DFT results

r2SCAN+rVV10//rev-vdW-DF2 gives the CC(CF3)O adsorbate on Rh(111) (remark: the same calculation in rev-vdW-DF2 missed its lab check; the slab's lower magnetic state isn't used) a formation energy relative to CH4(g), H2O(g), HF(g) and H2(g) of 5.33 eV. r2SCAN-D4//PBE0-D3(BJ) gives the gas-phase reaction SnCl3(NiPr2) → SnCl3 + NiPr2 (remark: not checked against measurements) a DH_298 (bond dissociation enthalpy) of 213.1 kJ mol⁻¹. ωB97M-V//ωB97X-D3(BJ) predicts that gaseous Co(SiCl3)(CO)3 (name: tricarbonyl(trichlorosilyl)cobalt) (remark: not checked against measurements; the double hybrid and the other functionals disagree) has an IP_vert of 8.15 eV, an ionization energy (adiabatic) of 7.28 eV, an adiabatic electron affinity of 2.84 eV and a VDE of the anion of 3.54 eV. ωB97M-V/C-PCM//B3LYP-D4 gives the aqueous cleavage of the Sc-O bond of Sc(OH)2(H2O)-OSc(OH)2(H2O) (a cluster model of Sc2O3) by H2O2 (keeping its O-O bond) (3 further explicit waters, etchant at 1 mol/L, a path on which the metal first binds the new group) (remark: this method missed its lab check; includes the metal's uptake of water; the metal may hold too few waters; forms with a further bridge, which can be much lower, were left out) a ΔG_PC relative to isolated reactants (T = 25 °C) of -65.1 kJ mol⁻¹.